* hexagonal IrIn2 [No. 189]: SG4 density of states within about 0.2 eV of the Fermi level 0.409 states/eV per atom
* monoclinic Li2YScSe2S2 [No. 10]: PBE0-1/3 calculated band gap 3.7 eV
* epsilon-Ag3Sn [Pmmn]: r²SCAN+SOC calculated band gap 0.0 eV [expt.: band gap 0 eV (a metal, no gap)]
* orthorhombic TaWMo2C4 [No. 25]: PET-OMat-S (machine-learned potential) formation energy -0.2 eV/atom
* tetragonal Nb2WMo [No. 123]: MACE-MPA-0 (machine-learned potential) formation energy -0.1 eV/atom
* rhombohedral Sc2AlGaN4 [No. 160]: DFT-PBEsol bulk modulus 225 GPa
* Cr3Si-type Ti3Pt: DFT-PBEsol density of states within about 0.4 eV of the Fermi level 1.211 states/eV per atom
* Cs4BaSr3Bi4 [I-42m], +1.6% biaxial strain in the (001) plane, other dimensions held: DFT (r2SCAN) lowest optical phonon at the zone centre (negative if imaginary) 22.55 cm⁻¹
* rhombohedral Pb4CdSe2Te3 [No. 160]: DFT (LDA) (remark: doubtful) electron effective mass 0.15 m_e
* tetragonal MnVCo6Al4 [No. 139]: DFT (LDA) (remark: doubtful: it includes the strain energy of another functional's geometry) formation energy -0.5 eV/atom
* monoclinic HfZr2Ti6CN2 [No. 8]: PET-OMat-S (machine-learned potential) transverse speed of sound in a polycrystal 3.246 km/s, elastic Debye temperature 433.5 K
* tetragonal Ba2HfS4 [No. 139], (001) biaxial strain, ε = -1.5%: hybrid DFT (HSE06) calculated smallest direct gap 1.483 eV
* rhombohedral Ge4S6SeTe [No. 160]: PET-OMat-S (machine-learned potential) lowest optical phonon at the zone centre (negative if imaginary) 65.29 cm⁻¹
* cubic MgZn3O4 [No. 215], at p = 8 GPa: DFT (r2SCAN) volume 11 Å³/atom
* monoclinic Ga2Al2Te5Se [No. 8]: HSE06+D3(BJ) electron effective mass 0.38 m_e
* monoclinic Sc2AlN3 [No. 12], applied [010]–[100] shear of +0.75%: PET-MAD-S 1.6 (machine-learned potential) energy relative to the unstrained cell 0.264 meV/atom, shear stress 1.091 GPa